DFT results

Calculations on KRbPdO2 in C2/m with DFT (r2SCAN) yield an average distance between Rb and its 17 nearest neighbours of 3.238 Å and an average distance between K and its 17 nearest neighbours of 3.245 Å.